When SrH2 in Fm-3m is calculated with PBEsol, the aggregate compressional wave velocity VP is 4.855 km s⁻¹, the polycrystalline shear wave velocity is 2.893 km s⁻¹ and the Debye temperature from elastic constants is 376.9 K.
We ran revPBE on ordered Zr0.5Ti0.5 in P-3m1 ((2+2) SL) and found that its mean density of states in a window of roughly ±0.4 eV centred on EF is 1.263 states/eV per atom.
We ran LDA on Pb2CSn in P-4m2 and found that its E_form is 0.95 eV per atom.
We ran PBEsol on AgNaCl2 in P4/nmm ((4+4) SL) and found that its E_form is -1.12 eV per atom.